DFT results

| Formula | Space group | Functional | Worst-axis ρ0λ [×10⁻¹⁶ Ω m²] | Degree of spin polarization of the current [%] |
|---|---|---|---|---|
| neodymium scandium germanide (NdScGe) | I4/mmm, No. 139 | r2SCAN | 72.2 | 64 |